crystal, symmetry, case, theory, calculated direct band gap [eV], expt.
MgBe₂P₂ (magnesium beryllium phosphide), "P3̄m1, no. 164", -, PBEsol+D3(BJ), 2.684, -
BaCaSi, Pnma, -, HSE06, 0.703, -
monoclinic GeO₂, -, "(001) surface plane, thickness t = 7.0 Å", HISS, 5.159, "bulk GeO2 (rutile, P42/mnm): band gap = 4.6 eV"
KTlCl₂ (potassium thallium chloride), "Fm3̄m, no. 225", "(110) surface plane, thickness t = 8.0 Å", WC, 3.228, -